DFT results

bond scission of adsorbed CH3OH that gives CH3* and OH* on the Al-terminated (100) surface of RuAl by rev-vdW-DF2 (remark: not checked against measurements) → reaction energy (each species adsorbed separately) -1.67 eV
amorphous InGaO_x (In/Ga = 1/5), Ga atom (neighbours O at 1.82, 1.88, 1.90, 1.91 and 2.34 Å; nearest metal Ga at 2.77 Å; 4.6 Å from the defect) at an O vacancy (charge +1; the missing O was bonded to 3 Ga; nearest metals Ga at 1.8 Å, Ga at 1.8 Å, Ga at 2.1 Å, Ga at 3.6 Å and Ga at 3.7 Å) by LAK on r²SCAN geometries (remark: a learned potential made the glass; this form is never the stable one in HSE06) → net s spin on the atom (in its PAW sphere) 0.005 electrons, net p spin on the atom (in its PAW sphere) 0.003 electrons, net d spin on the atom (in its PAW sphere) 0.001 electrons
Al(CH3CH(CH2)CH3)2Br* → Al(CH3CH(CH2)CH3)2* + Br* on the Al-terminated γ-TiAl(110) surface by harmonic transition-state theory on RPBE//rev-vdW-DF2 → log10 of the forward rate constant in s⁻¹ (200 °C) 11.5, log10 of the forward rate constant in s⁻¹ (300 °C) 11.7, log10 of the forward rate constant in s⁻¹ (400 °C) 11.8, log10 of the backward rate constant in s⁻¹ (300 °C, per site at unit coverages) 10.8, log10 of the reaction probability per collision from the gas (300 °C) -6.9
MoOF3 on Mo(111) by rev-vdW-DF2 (remark: this method missed its lab check on binding energies; some starts fell apart, so it may be short-lived) → harmonic free energy of adsorption at 10 Pa (200 °C) -4.12 eV, harmonic free energy of adsorption at 10 Pa (300 °C) -3.81 eV, harmonic free energy of adsorption at 10 Pa (400 °C) -3.50 eV
a-Al2O3 (7.2 OH/nm²), tris(dimethylamino)(methyl)silane adsorbed, surface cell area 1.11 nm² by ωB97M-V//r²SCAN+rVV10 (remark: not checked against measurements; one patch of a glass that a learned potential made; the slab has a lower form) → molecular adsorption energy (negative if bound) -1.31 eV
amorphous GaZnO_x (Ga/Zn = 1/2), O atom (bonded to 2 Ga and 1 Zn; 3.38 Å from the defect) at an O vacancy holding one H (charge +1; as H on metal; the missing O was bonded to 4 Zn; nearest metals Zn at 1.8 Å, Zn at 2.0 Å, Zn at 2.5 Å, Zn at 3.0 Å and Ga at 3.0 Å) by HSE06 on r²SCAN geometries (remark: such values missed their lab check; a learned potential made the glass) → quadrupole coupling C_Q of ¹⁷O 5.17 MHz
beta-silicon carbide, Zr atom occupying a C lattice site by r2SCAN → distance from the Zr atom to its nearest neighbour, C (charge +1) 2.33 Å, displacement of the Zr atom from the lattice site (charge +1) 0.97 Å, distance from the Zr atom to its nearest neighbour, Si (charge 0) 2.33 Å, displacement of the Zr atom from the lattice site (charge 0) 0.99 Å
amorphous InGaO_x (In/Ga = 1/1), O atom (neighbours Ga at 1.88 Å (which has 4 O), In at 2.22 Å (5 O), In at 2.23 Å (6 O), In at 2.37 Å (6 O); 3.46 Å from the defect) at an O vacancy (charge +1; the missing O was bonded to 2 In and 1 Ga; nearest metals In at 1.9 Å, In at 2.0 Å, Ga at 2.3 Å, Ga at 3.6 Å and Ga at 3.6 Å) by r2SCAN (remark: a learned potential made the glass; this form is never the stable one in HSE06) → net s spin on the atom (in its PAW sphere) 0.005 electrons, net p spin on the atom (in its PAW sphere) 0.041 electrons
clean (100)-oriented TiN surface, reaction imidazole → C3H3N2* + H* (by C-H scission, on the surface's metal atoms), cell footprint 1.16 nm², gas pressure set to 10 Pa by transition-state theory on r²SCAN+rVV10 (remark: this method missed its lab check on sticking probabilities; its electronic state is in doubt) → Arrhenius activation energy of the reaction from the adsorbed state (250 °C) 0.89 eV, log10 of the prefactor of the reaction from the adsorbed state in s⁻¹ (250 °C) 12.5, log10 of the rate constant of the reaction from the adsorbed state in s⁻¹ (250 °C) 4.0, log10 of the reverse rate constant in s⁻¹ (250 °C) 4.9, log10 of the reaction probability per collision (250 °C) -2.9
wurtzite-structure GaN containing 8.33 at.% magnesium and 8.33 at.% hafnium relative to total cations, zero stress, one Ga40Mg4Hf4N48 SQS supercell, coherent switching path through the planar layered-hexagonal structure by r2SCAN (remark: not checked against measurements) → switching barrier 348.3 meV per formula unit, energy of the reversed state relative to the start, with the dopants left in place 3.3 meV per formula unit, spontaneous polarization (half the charge switched along c) 126.2 μC/cm²
the gas-phase dissociative ionization e⁻ + Si(OH)(OEt)3 → Si(OEt)3 + OH⁺ + 2 e⁻ by B2GP-PLYP-D3(BJ)//ωB97X-D3(BJ) (remark: not checked against measurements) → thermochemical threshold energy at 0 K 18.76 eV
bare W(110) versus amorphous Si3N4 with 4.3 NH2 and 4.3 NH per nm², initial uptake of tetrakis(dimethylamido)hafnium after the inhibitor benzotriazole (100 Pa; a layer with a one-molecule gap in each cell wherever it stays), precursor at 10 Pa by transition-state theory on optB88-vdW//r²SCAN+rVV10 (no better than guessing on published processes) (remark: r2SCAN+rVV10 missed its lab check on sticking probabilities; first steps on ideal surfaces, not a film's selectivity; one patch of a glass that a learned potential made; the limits are for a further step that takes 1 s or no time; the slab has a lower form; this approach missed its lab check on selectivity; uptake on Si3N4 may be too low; uptake on W(110) may be too high) → lower limit of log10 of the uptake rate on W(110) over that on Si3N4 (150 °C) 0.0, upper limit of log10 of the uptake rate on W(110) over that on Si3N4 (150 °C) 15.5
the reaction IrCp(CO)* → Ir(CO)* + (Cp)* on Si-terminated IrSi(011) (axes b < a < c) by optB88-vdW//rev-vdW-DF2 (remark: the same calculation in rev-vdW-DF2 missed its lab check) → activation barrier from the adsorbed reactant 0.41 eV
monoclinic hafnia (space group P21/c), Li interstitial, charge 0, spin 1/2, about C1 symmetry, nucleus: Hf with 7 O at 2.07 to 2.25 Å, 3.22 Å from the atom with the most spin by r²SCAN on HSE06 geometries (remark: this charge is never the stable one) → net spin on the atom (in its Voronoi cell) 0.149 electrons
wurtzite AlN with Zn on 4.17% of the cation sites and Zr on 4.17% of the cation sites, stress-free, one quasi-random Al44Zn2Zr2N48 cell, lowest unconstrained path found for polarization reversal in 48 formula units by r²SCAN+rVV10 → volume per cation site (at the transition state) 21.64 Å³, c/a ratio (at the transition state) 1.616, computed band gap (at the transition state) 3.66 eV
bare Cu(111) substrate, ordered monolayer of the carboxylic acid C13H23F3O2 (R-COOH → RCOO* + ½ H2, R = 12,12,12-trifluorododecyl), molecular coverage 4.55 nm⁻², 1 per periodic cell by BEEF-vdW on rev-vdW-DF2 geometries (remark: this kind of calculation missed its lab check; such changes were mostly too negative) → change in work function on coating 0.49 eV
single gas-phase pair of neutral Tc and Ba atoms, spin-polarized (unrestricted), lowest state found by scalar-relativistic r²SCAN → expectation value of S² (0.35 Å apart) 0.75, expectation value of S² (0.4 Å apart) 0.76, expectation value of S² (0.45 Å apart) 0.75, expectation value of S² (0.5 Å apart) 0.75, expectation value of S² (0.6 Å apart) 3.75, expectation value of S² (0.7 Å apart) 0.93
amorphous InGaZnO4 of low density (4.75 g/cm³), O atom (bonded to 2 In, 1 Ga and 1 Zn; to 2 In and 1 Zn without the defect; 3.03 Å from the defect) at interstitial H (charge -1; as a hydroxyl; nearest metals Zn at 2.4 Å, In at 2.7 Å, Ga at 3.0 Å, Zn at 3.4 Å and Zn at 4.0 Å) by r2SCAN (remark: such values missed their lab check; a learned potential made the glass; metals trap two of the electrons, and in HSE06 such forms are almost never as stable as charge +1; includes a lasting rearrangement of the glass) → quadrupole coupling C_Q of ¹⁷O 3.70 MHz, field-gradient asymmetry η 0.34
Ga9 Pt2 Y3 (space group Immm), lattice parameters a < b < c by r2SCAN → lattice constant a 4.183 Å, lattice constant b 9.992 Å, lattice constant c 12.246 Å
diamond-cubic germanium, H interstitial adjacent to substitutional Si, at the measured lattice, charge -1, C3v symmetry, local vibrational mode: the highest of 3, mainly a stretch of Si-H by r2SCAN (remark: the cell may be too small; rough, as the stretch pulls hard on its neighbours) → isotope shift of the harmonic wavenumber (D in place of the defect's H) -466.8 cm-1, harmonic H/D wavenumber ratio (D in place of the defect's H) 1.397, isotope shift of the harmonic wavenumber (³⁰Si in place of ²⁸Si at the defect's Si) -1.3 cm-1
single gas-phase pair of neutral Y and Cs atoms, lowest electronic state identified by scalar-relativistic r²SCAN → energy of the next electron configuration found above the lowest (0.35 Å apart) 0.78 eV, energy of the next electron configuration found above the lowest (0.6 Å apart) 0.55 eV, energy of the next electron configuration found above the lowest (0.7 Å apart) 0.18 eV, energy of the next electron configuration found above the lowest (0.9 Å apart) 0.12 eV, energy of the next electron configuration found above the lowest (1 Å apart) 0.53 eV, energy of the next electron configuration found above the lowest (1.1 Å apart) 0.44 eV
gaseous TeO2F, name: fluorodioxotellurium by PBE0-D3(BJ)//ωB97X-D3(BJ) (remark: not checked against measurements) → vertical ionization energy 11.04 eV, adiabatic ionization energy (the cation is rearranged) 9.98 eV, vertical electron affinity 3.83 eV, anion vertical detachment energy 4.30 eV
tetragonal (P42/nmc) phase of HfO2 doped with Sr on 3.12% of cation sites, with 1.56% of the O sites vacant for charge compensation, lattice-matched to the polar phase's (111) plane under +2% biaxial strain, own minimum-energy orientation, cation disorder from a single Hf31SrO63 SQS by LDA (remark: not checked against measurements; the tetragonal cell is distorted, and is tetragonal only on average) → mean optical permittivity 5.08
BHCl2 on W(110) by rev-vdW-DF2 (remark: this method missed its lab check on binding energies) → harmonic free energy of adsorption at 10 Pa (200 °C) -1.16 eV, harmonic free energy of adsorption at 10 Pa (300 °C) -0.90 eV, harmonic free energy of adsorption at 10 Pa (400 °C) -0.63 eV